Simulation summary

- ordered Cs₀.₅Rb₁.₅Te₀.₅S₀.₅Se₂ in Cm: DFT-PBEsol mean electron effective mass 0.51 m_e
- Br₆K₂S in Fm-3m: DFT-HSE06 mean electron effective mass 0.36 m_e